r2SCAN run on Bi2HfNaTa4Ti2 (P4/mmm, #123) finished: mean atomic volume = 20.9 Å^3/atom
r2SCAN run on O4Sn2Ti (P42/mbc, #135), face: (0 0 1) finished: surface energy weighted by Wulff facet area fractions = 0.36 J m-2, surface area fraction of the dominant form on the equilibrium crystal shape = 48 %, flatness of the Wulff polyhedron = 1, elongation of the equilibrium crystal shape = 2.8, Wulff crystal sphericity = 0.83, formation energy E_f of 5 nm NPs = -2.154 eV/atom
r2SCAN run on Sb2Sn5Te8 (I4/mmm, #139) finished: shear modulus of elasticity = 25 GPa, Young's modulus of elasticity = 62 GPa
r2SCAN run on SbO(PO4) (C2/c) finished: computed Eg = 3.70 eV
r²SCAN+rVV10 run on CoAlO2(OH)2 (Pm) finished: bulk modulus = 146 GPa
HSE06 run on GeO4W (C2/m, #12) finished: computed Eg = 1.08 eV
HSEsol run on AgI12K5Pb3 (Pm, #6) finished: computed Eg = 3.31 eV
r²SCAN+rVV10 run on CuAu-type GaInP2 finished: mean atomic volume = 22.7 Å^3/atom
r2SCAN run on B2Ru5SiW2 (P4/mbm, #127) finished: formation energy = -0.40 eV/atom
r2SCAN run on Ca3Cd(O2)4 (P2) finished: crystallographic density Dx = 4.08 g/cm3, E_coh per atom = 4.26 eV/atom
r2SCAN run on As2Mo6NdS6 (11-20) surface (R-3, #148) (remark: on (11−20), next to As and Mo) finished: dissociative adsorption barrier of gas-phase H2 (r2SCAN) = 0.04 eV, r2SCAN activation energy for dissociation of adsorbed H2 = 0.49 eV, transition-state energy ETS for dissociative adsorption of H2 (r²SCAN) = 0.04 eV, r2SCAN energy of H2 fragments coadsorbed on neighboring sites = 0.04 eV
r2SCAN run on Cu2Li5NiSn3 (I-4m2, #119) finished: computed Eg = 0.00 eV
PBEsol run on CrSiW (001) surface (I4/mmm, #139), non-spin-polarized finished: work function = 4.39 eV
optB86b-vdW run on TaS2 (tantalum(IV) sulfide) (P63mc, #186) finished: crystallographic density Dx = 6.97 g/cm3, ΔE vs. competing phases = 25 meV/atom, total density of states (TDOS) at EF = 0.50 per eV per atom; vs expt.: TaS2 (trigonal): density = 7.16 g/cm³ (powder, x-ray diffraction)
HSE06 run on CuKPtS3 (Cmcm, #63) finished: magnetic moment per atom = 0.00 μ_B/atom
PBEsol run on BiK3Pt3Si2 (P-62m, #189) finished: bulk modulus = 68 GPa
PBEsol run on AlRe4Ta3 (116) surface (I4/mmm, #139) finished: surface energy per unit area = 3.35 J m-2
r2SCAN run on WPt3 (C2/m) finished: crystallographic density Dx = 20.99 g/cm3, E_coh per atom = 6.56 eV/atom, total density of states (TDOS) at EF = 0.53 per eV per atom
r²SCAN+rVV10 run on PdSe4Te8Zn11 (P1, #1) finished: shear modulus of elasticity = 20 GPa, Young's modulus of elasticity = 54 GPa
optB86b-vdW run on ClF5Sn2 (P1, #1) finished: magnetic moment per atom = 0.00 μ_B/atom
r2SCAN run on Hf3MoN6ScTi (C2, #5) finished: bulk modulus = 261 GPa
r²SCAN+rVV10 run on As12CsSc18Te9 (P-62m, #189) finished: shear modulus of elasticity = 20 GPa, Young's modulus of elasticity = 52 GPa
derived from r²SCAN+rVV10, and from the RPA on the lowest face (on RPBE's orbitals, with r²SCAN+rVV10's relaxation) run on rhombohedral AlBiO3 (R3c, #161) finished: RPA Griffith toughness = 0.59 MPa √m
r²SCAN+D4 run on Y2Cu2O2(OH)SeS (R3m) finished: magnetic moment per atom = 0.00 μ_B/atom